Calculated properties

[GFN1-xTB (tight binding)] monoclinic Nb₇Zr (No. 10), biaxially strained by -1.5% in the (100) plane (remark: doubtful: it relaxed to a cell whose proportions differ from the given one's by over 8%): strain energy = 3.357 meV per atom, ⟨σ_∥⟩ (tension positive) = -2.330 GPa